diamond (C), O-Sn pair (O_C–Sn_C), q = -1, S = 1/2, approximately C1 symmetry; HSE06; net spin on all the C atoms 0.91 electrons; net spin on all the O atoms 0.09 electrons; net spin on all the Sn atoms 0.01 electrons
4H-SiC [P63mc, No. 186], P-F pair (P_Si–F_i), 4H, defect at Si(k), charge state +1 with S = 1/2, symmetry close to C1; HSE06 (remark: this charge is never the stable one); net spin on all the C atoms 0.84 electrons; net spin on all the F atoms 0.09 electrons; net spin on all the P atoms 0.01 electrons; net spin on all the Si atoms 0.07 electrons
ferroelectric orthorhombic HfO2, C-F pair (C_O–F_O), charge state 0, total spin 1/2, O sites with CN = 3 (avg. O–Hf 2.10 Å) and CN = 4 (avg. 2.18 Å), point group ≈ C1; DD-PBE0 on HSE06 geometries (remark: this charge is never the stable one; the electron may be partly the host's own); net spin on all the C atoms 0.68 electrons; net spin on all the F atoms 0.00 electrons; net spin on all the Hf atoms 0.12 electrons; net spin on all the O atoms 0.20 electrons